DFT results

r2SCAN+rVV10//rev-vdW-DF2 gives the reaction Rh(C2H4)2(Cp)* → Rh(C2H4)(Cp)* + C2H4* on Si-terminated MnP-type RhSi(011) (axes b < a < c) (remark: the same calculation in rev-vdW-DF2 missed its lab check) an activation energy from the adsorbed reactant of 0.61 eV and an E<sub>TS</sub> − E(gas-phase reactant) of -0.52 eV.
r2SCAN+rVV10//rev-vdW-DF2 predicts that the reaction SiOCH(CH2N(CH3)2)(CH3)* → dmap* + Si* on Ni/Si-terminated NiSi(111) (dmap: 1-dimethylamino-2-propoxide) (remark: the same calculation in rev-vdW-DF2 missed its lab check; a lower path, on which other bonds change too, may exist; a much lower path may exist) has an activation energy from the adsorbed reactant of 1.32 eV.
rev-vdW-DF2 gives the reaction CoCp(CO)* → Co(Cp)* + CO* on Co/Si-terminated CoSi(100) (remark: this method missed its lab check) an activation energy from the adsorbed reactant of 0.20 eV.
rev-vdW-DF2 predicts that Cl loss from MoCl<sub>5</sub>* to give MoCl<sub>4</sub>* and Cl* on the Si-terminated (112) facet of tetragonal-phase MoSi<sub>2</sub> already carrying 19.4 Mo adatoms per nm² (surface cell area 1.24 nm²) (remark: this method missed its lab check on clean surfaces' barriers; the surface itself rearranges; the layer rearranges into a lower form than its reference; an adsorbed state may be short-lived; it may split as it lands; the saddle has no imaginary mode on a rigid slab; further bonds break past the saddle) has an activation energy from the adsorbed reactant of 0.19 eV.
RPBE//rev-vdW-DF2 predicts that cyclo[CCHCH(O)CH<sub>2</sub>CH<sub>2</sub>CH]* + * → cyclo[CCCH<sub>2</sub>CH<sub>2</sub>CH(O)CH]* + H* over Ru(0001) has an activation energy from the adsorbed reactant of 0.58 eV.
RPBE//rev-vdW-DF2 predicts that the reaction CH3CH2CH2C* → CH3CH2CHC* + H* on Pt(111) has an activation energy from the adsorbed reactant of 1.11 eV.
rev-vdW-DF2 predicts that the H-transfer step from adsorbed CH<sub>3</sub>CHCH<sub>2</sub> to the Rh(111) surface, CH<sub>3</sub>CHCH<sub>2</sub>* → CH<sub>3</sub>CHCH* + H* (remark: this method missed its lab check) has an activation energy from the adsorbed reactant of 0.44 eV and an E<sub>TS</sub> − E(gas-phase reactant) of -0.84 eV.
optB88-vdW//rev-vdW-DF2 predicts that CHNH_ads → CNH_ads + H_ads on silicon-terminated tetragonal WSi<sub>2</sub>(112) (remark: the same calculation in rev-vdW-DF2 missed its lab check; the surface itself rearranges; the barrier may be too low, as DFT didn't follow the whole path) has an activation energy from the adsorbed reactant of 1.11 eV.
r2SCAN+rVV10//rev-vdW-DF2 predicts that the reaction Ti(cyclo[CCHCHCHCH])* → Ti* + cyclo[CCHCHCHCH]* on Si-terminated C54-TiSi2(111) precovered with 8.8 Si per nm² (surface cell area 1.36 nm²) (remark: the same calculation in rev-vdW-DF2 missed its lab check on clean surfaces' barriers; the surface itself rearranges; the saddle is mainly another motion than the bond's breaking) has an activation energy from the adsorbed reactant of 3.10 eV, an E<sub>a</sub>,rev (from separately adsorbed products) of 1.06 eV and an E<sub>TS</sub>(covered) − E<sub>TS</sub>(clean), both relative to the gas phase of -0.16 eV.
optB88-vdW//rev-vdW-DF2 gives the surface reaction Al(CH<sub>3</sub>)<sub>2</sub>Cl(ads) → Al(CH<sub>3</sub>)<sub>2</sub>(ads) + Cl(ads) on NiAl(110) (Al/Ni termination, Al precoverage 12.8 nm⁻²) (surface cell area 0.94 nm²) (remark: the same calculation in rev-vdW-DF2 missed its lab check on clean surfaces' barriers; further bonds break past the saddle) an activation energy from the adsorbed reactant of 0.37 eV, an E<sub>TS</sub> − E(gas-phase reactant) of -0.90 eV and an E<sub>TS</sub>(covered) − E<sub>TS</sub>(clean), both relative to the gas phase of 0.04 eV.
rev-vdW-DF2 predicts that CH<sub>3</sub>N(CH)CCH(a) → CH<sub>3</sub>NCCH(a) + CH(a), CoAl(110), Al/Co termination (remark: this method missed its lab check) has an activation energy from the adsorbed reactant of 0.59 eV.
optB88-vdW//rev-vdW-DF2 gives CH<sub>3</sub>NH<sub>2</sub>(a) → CH<sub>3</sub>(a) + NH<sub>2</sub>(a), HfN(100), Hf/N termination (remark: the same calculation in rev-vdW-DF2 missed its lab check; the program warned about an electronic state) an activation energy from the adsorbed reactant of 1.43 eV and an E<sub>TS</sub> − E(gas-phase reactant) of 0.15 eV.
r2SCAN+rVV10//rev-vdW-DF2 predicts that the reaction cyclo[C(CHC)CHCHCHCH]* → CHCHC(CHC)CHCH* on Ni(111) (remark: the same calculation in rev-vdW-DF2 missed its lab check) has an activation energy from the adsorbed reactant of 1.05 eV.
RPBE//rev-vdW-DF2 predicts that the reaction Ni(CH3CH(CH3)NC(CH2)NCH(CH3)CH3)(iPr-amd)* → Ni(iPr-amd)* + CH3CH(CH3)NC(CH2)NCH(CH3)CH3* on Si-terminated NiSi2(111) (iPr-amd: N,N'-diisopropylacetamidinate) (remark: close to its periodic image, so may depend on the cell's size) has an activation energy from the adsorbed reactant of 0.09 eV.
optB88-vdW//rev-vdW-DF2 predicts that the reaction Mo(PhMe)* → Mo(cyclo[C(CH2)CHCHCHCHCH])* + H* on Mo(110) (remark: the same calculation in rev-vdW-DF2 missed its lab check) has an activation energy from the adsorbed reactant of 0.50 eV.
r2SCAN+rVV10//rev-vdW-DF2 predicts that the reaction CNH* → NH* + C* on Si-terminated TiSi(210) (axes b < c < a) (remark: the same calculation in rev-vdW-DF2 missed its lab check) has an activation energy from the adsorbed reactant of 1.22 eV.
rev-vdW-DF2 predicts that the elementary step CH<sub>3</sub>CCH<sub>3</sub>* → CH<sub>3</sub>CCH<sub>2</sub>* + H* on the Al-terminated (110) surface of γ-TiAl (remark: this method missed its lab check) has an activation energy from the adsorbed reactant of 0.89 eV.
optB88-vdW//rev-vdW-DF2 predicts that the dissociation of adsorbed AlHCl into adsorbed AlCl and H on the Al/Sc-terminated Al<sub>3</sub>Sc(111) surface (remark: the same calculation in rev-vdW-DF2 missed its lab check) has an activation energy from the adsorbed reactant of 0.46 eV.
optB88-vdW//rev-vdW-DF2 predicts that the reaction Ir(cyclo[CCHCHCHCH])(CH2CHCHCH2)* → Ir(CH2CHCHCH2)* + cyclo[CCHCHCHCH]* on Ir(111) (remark: the same calculation in rev-vdW-DF2 missed its lab check; the saddle has no imaginary mode on a rigid slab) has an activation energy from the adsorbed reactant of 1.05 eV.
rev-vdW-DF2 predicts that the elementary step CN_ads → C<sub>ads</sub> + N_ads at the Si-terminated Mo<sub>3</sub>Si(110) surface (remark: this method missed its lab check; the barrier may be too low, as DFT didn't follow the whole path) has an activation energy from the adsorbed reactant of 1.11 eV.
rev-vdW-DF2 predicts that the H-transfer step from adsorbed NHNH to the W(110) surface, NHNH* → NHN* + H* (remark: this method missed its lab check) has an activation energy from the adsorbed reactant of 1.17 eV and an E<sub>TS</sub> − E(gas-phase reactant) of -2.70 eV.
optB88-vdW//rev-vdW-DF2 gives the reaction Mo(NH3)F6* → Mo(NH3)F5* + F* on Mo/N-terminated β-Mo2N(001) (remark: the same calculation in rev-vdW-DF2 missed its lab check; the program warned about an electronic state) an activation energy from the adsorbed reactant of 0.17 eV.
r2SCAN+rVV10//rev-vdW-DF2 predicts that CH<sub>3</sub>OH(ads) → CH<sub>2</sub>OH(ads) + H(ads) on Al-terminated Al<sub>3</sub>Ta(110) (remark: the same calculation in rev-vdW-DF2 missed its lab check) has an activation energy from the adsorbed reactant of 1.67 eV and an E<sub>TS</sub> − E(gas-phase reactant) of 0.85 eV.
RPBE//rev-vdW-DF2 predicts that Ta(NH)F(ads) → TaF(ads) + NH(ads) on ε-TaN(10-11) (N termination) (remark: the saddle has no imaginary mode on a rigid slab) has an activation energy from the adsorbed reactant of 0.86 eV.
optB88-vdW//rev-vdW-DF2 gives Al(CH<sub>3</sub>)<sub>3</sub>Cl* → Al(CH<sub>3</sub>)<sub>2</sub>Cl* + CH<sub>3</sub>* on Al-terminated Al<sub>3</sub>Ti(110) (remark: the same calculation in rev-vdW-DF2 missed its lab check) an activation energy from the adsorbed reactant of 0.32 eV.
optB88-vdW//rev-vdW-DF2 predicts that scission of surface-bound O<sub>2</sub> to 2 surface-bound O atoms on the Al/Rh termination of RhAl(110) (remark: the same calculation in rev-vdW-DF2 missed its lab check; it probably has a faster way to split) has an activation energy from the adsorbed reactant of 0.00 eV and an E<sub>TS</sub> − E(gas-phase reactant) of -1.65 eV.
RPBE//rev-vdW-DF2 predicts that Al(CH<sub>3</sub>)ClF(ads) → Al(CH<sub>3</sub>)Cl(ads) + F(ads) on Al-terminated RuAl(100) has an activation energy from the adsorbed reactant of 0.90 eV and an E<sub>TS</sub> − E(gas-phase reactant) of -0.65 eV.
RPBE//rev-vdW-DF2 gives (CH3)2NNH2* dissociation into N(CH3)2* and NH2* on the N/Ti-terminated TiN(100) surface an activation energy from the adsorbed reactant of 0.43 eV and an E<sub>TS</sub> − E(gas-phase reactant) of 0.40 eV.
rev-vdW-DF2 predicts that the reaction HMe-amd* → Me-amd* + H* on Sc/Si-terminated ScSi(010) (axes c < a < b) (HMe-amd: N,N'-dimethylacetamidine, Me-amd: N,N'-dimethylacetamidinate) (remark: this method missed its lab check; the program warned about an electronic state) has an activation energy from the adsorbed reactant of 0.37 eV and an E<sub>TS</sub> − E(gas-phase reactant) of -1.30 eV.
r2SCAN+rVV10//rev-vdW-DF2 predicts that the H-transfer step from adsorbed CH<sub>2</sub>NH to the Cu(111) surface, CH<sub>2</sub>NH* → CHNH* + H* (remark: the same calculation in rev-vdW-DF2 missed its lab check) has an activation energy from the adsorbed reactant of 1.02 eV and an E<sub>TS</sub> − E(gas-phase reactant) of 0.10 eV.
rev-vdW-DF2 gives the reaction CHCC* → CCC* + H* on Si-terminated TaSi2(10-12) (remark: this method missed its lab check; the surface itself rearranges) an activation energy from the adsorbed reactant of 1.25 eV.
optB88-vdW//rev-vdW-DF2 predicts that splitting of chemisorbed CH<sub>3</sub>CCHC(CH<sub>3</sub>)O into adsorbed CH<sub>3</sub>CCHCCH<sub>3</sub> and an oxygen adatom on Al-terminated θ-CuAl<sub>2</sub>(001) (remark: the same calculation in rev-vdW-DF2 missed its lab check) has an activation energy from the adsorbed reactant of 0.19 eV.